First-principles data

## Y2Rh3Si (space group R-3m)
r2SCAN results
mean atomic volume: 17.2 Å³ per atom

## Y3Cu7Zn2 (space group R-3m)
r2SCAN results
spectral width of the hyperbolic regime: 0.00 eV
absorptive part ε2 of the interband dielectric function averaged from 800 to 2500 nm: 54

## Fe5Al3 (space group Im-3m)
r2SCAN results
formation energy from the elements: -0.13 eV atom⁻¹

## Y2CBi (space group P6_3/mmc)
r2SCAN results
imaginary part of the dielectric constant due to interband transitions at 0.5 eV: 24
imaginary part of the dielectric constant due to interband transitions at 0.75 eV: 28
imaginary part of the dielectric constant due to interband transitions at 1 eV: 25
imaginary part of the dielectric constant due to interband transitions at 1.25 eV: 10
imaginary part of the dielectric constant due to interband transitions at 1.5 eV: 11
imaginary part of the dielectric constant due to interband transitions at 2 eV: 14

## Ni5Cu2Zn2 (space group P-1)
r2SCAN results
Zn quadrupolar coupling magnitude: 4.40 MHz
highest Zn NQR frequency: 1.31 MHz

## LaAg3Au (space group P2_1/m)
r2SCAN results
real part of the dielectric function at 633 nm: -8.7
dielectric loss factor ε″ at 633 nm wavelength: 14

## Y3Pd13B2 (space group P6/mmm)
r2SCAN results
real part of the dielectric function at 633 nm: -6.2
dielectric loss factor ε″ at 633 nm wavelength: 19

## Nb(PF6)F4 (space group P-1)
r²SCAN+rVV10 results
elastic tensor component C24: -0.6 GPa
elastic tensor component C25: 0.9 GPa
elastic tensor component C26: 0.4 GPa
elastic tensor component C34: 0.4 GPa
elastic tensor component C35: -0.1 GPa
elastic tensor component C36: -0.3 GPa

## Tl2AgF7 (space group Cmmm)
r2SCAN results
nearest-neighbour Tl–F distance: 2.14 Å
nearest-neighbour Ag–F distance: 2.79 Å

## NiSi64 (space group R-3m)
r²SCAN shifted to the HSE06 gap results
calculated excess of the optical onset over the energy gap: 0.89 eV
direct optical absorption onset E_onset at 10 μm⁻¹: 2.83 eV
direct absorption coefficient at 589 nm: 3.0 per μm
ideal PCE at 0.5 μm absorber thickness (direct transitions only): 14.9 %

## YPt8 (space group I4/mmm)
r2SCAN results
4d-projected local density of states at the Fermi level per eV per yttrium atom: 0.14
5d-projected local density of states at the Fermi level per eV per platinum atom: 1.10

## Ca6AgAl (space group I4/mmm)
r2SCAN results
real part of the dielectric function at 633 nm: -8.9
dielectric loss factor ε″ at 633 nm wavelength: 4.6

## manganese disulfide (MnS2) (space group P2_1/c)
r2SCAN results
mn* at 7° to the bc-plane normal: 2.3 m0
electron effective mass at 7° from the c axis: 3.9 m0
electron effective mass along [010]: 5.3 m0

## C4H3N5 (space group P2_1/c)
r²SCAN+rVV10 results
mean atoms-in-molecules (AIM) charge on C: 0.67 e
mean atoms-in-molecules (AIM) charge on H: 0.14 e
mean atoms-in-molecules (AIM) charge on N: -0.62 e

## La4AuGaO (space group Cmcm)
r2SCAN results
λ_dip (reflectance): 540 nm
R at the reflectance dip: 50 %

## Cs2TlMoBr6 (space group Fm-3m)
r²SCAN+U+rVV10 results
mean atoms-in-molecules (AIM) charge on Cs: 0.88 e
mean atoms-in-molecules (AIM) charge on Tl: 0.70 e
mean atoms-in-molecules (AIM) charge on Mo: 1.53 e
mean atoms-in-molecules (AIM) charge on Br: -0.67 e